First-principles data

(001)-oriented Ag4TeO5 surface (I4/m, No. 87), slab thickness = 7.8 Å | HSE06 | computed smallest direct gap 1.576 eV
BaMgS2 (Pnma, No. 62) | r2SCAN | directional harmonic mean hole mass ⟨1/mh*⟩⁻¹ 0.794 m_0